When CaLaMnNbO<sub>6</sub> (P2<sub>1</sub>, monoclinic) is calculated with r²SCAN+U, the ρ<sub>calc</sub> is 5.47 g cm⁻³ and the energy relative to competing phases is -20 meV/atom.
When MnPtO<sub>3</sub> (R3c, rhombohedral) is calculated with r²SCAN+U, the ρ<sub>calc</sub> is 8.92 g cm⁻³ and the energy relative to competing phases is 153 meV/atom.
We ran r²SCAN on LaTa2NbN6 (C2/m) and found that its ρ<sub>calc</sub> is 8.34 g cm⁻³, its energy relative to competing phases is 105 meV/atom and its energy of cohesion is 6.74 eV/atom.
We ran r²SCAN on W2RuC (P-3m1) and found that its ρ<sub>calc</sub> is 15.79 g cm⁻³, its energy relative to competing phases is 156 meV/atom, its energy of cohesion is 7.41 eV/atom and its total density of states (TDOS) at E<sub>F</sub> is 0.70 per eV per atom.
We ran r²SCAN on YIn<sub>2</sub>N<sub>3</sub> (R3m, rhombohedral) and found that its ρ<sub>calc</sub> is 6.44 g cm⁻³, its energy relative to competing phases is 79 meV/atom and its energy of cohesion is 4.52 eV/atom.
We ran r²SCAN on ZrCo<sub>2</sub>Ag (P3, trigonal) and found that its ρ<sub>calc</sub> is 8.81 g cm⁻³, its energy relative to competing phases is 76 meV/atom, its energy of cohesion is 4.61 eV/atom and its total density of states (TDOS) at E<sub>F</sub> is 0.59 per eV per atom.
When Al<sub>2</sub>RuO<sub>6</sub> (Pnma, orthorhombic) is calculated with r²SCAN, the ρ<sub>calc</sub> is 4.48 g cm⁻³, the energy relative to competing phases is 136 meV/atom, the energy of cohesion is 5.50 eV/atom and the total density of states (TDOS) at E<sub>F</sub> is 0.14 per eV per atom.
When La<sub>3</sub>PdInS<sub>7</sub> (P6<sub>3</sub>, hexagonal) is calculated with r²SCAN, the ρ<sub>calc</sub> is 4.89 g cm⁻³, the energy relative to competing phases is 185 meV/atom and the energy of cohesion is 4.89 eV/atom.
When Au2SbSe3 (Pbcm) is calculated with r²SCAN+rVV10, the ρ<sub>calc</sub> is 7.74 g cm⁻³, the energy relative to competing phases is 20 meV/atom and the energy of cohesion is 3.23 eV/atom.
When Zr7C2 (R3m) is calculated with r²SCAN, the ρ<sub>calc</sub> is 6.27 g cm⁻³, the energy relative to competing phases is 22 meV/atom, the energy of cohesion is 6.59 eV/atom and the total density of states (TDOS) at E<sub>F</sub> is 0.50 per eV per atom.
We ran r²SCAN+rVV10 on VCo (Pm-3m, cubic) and found that its ρ<sub>calc</sub> is 7.63 g cm⁻³, its energy relative to competing phases is -46 meV/atom, its energy of cohesion is 5.12 eV/atom and its total density of states (TDOS) at E<sub>F</sub> is 0.42 per eV per atom.
We ran r²SCAN+rVV10 on Bi<sub>2</sub>MnHfS<sub>6</sub> (C2/m, monoclinic) and found that its ρ<sub>calc</sub> is 6.12 g cm⁻³, its energy relative to competing phases is 11 meV/atom and its energy of cohesion is 4.35 eV/atom.